Calculated properties

| formula | symmetry | theory | volume [Å³ per atom] |
|---|---|---|---|
| ZrTiO4 | Cmcm | DFT (r2SCAN) | 13.8 |
| Y4FeAs4O | I4mm | r2SCAN+rVV10 | 21.3 |
| ZnAl2SiN4 | I-4 | DFT (r2SCAN) | 10.3 |
| LiCr2NbVO8 | Cc | r2SCAN+U | 11.3 |